First-principles data

rocksalt RbCl, (001) facet, 16.7 Å slab by MS2 -> theoretical minimum vertical band gap 5.367 eV; vs observed: bulk RbCl (NaCl type, Fm-3m): band gap = 8.2 eV
BeZnO₂ (P3m1), (112̄0) facet, 4.5 Å slab by HSE06 hybrid DFT -> theoretical minimum vertical band gap 4.317 eV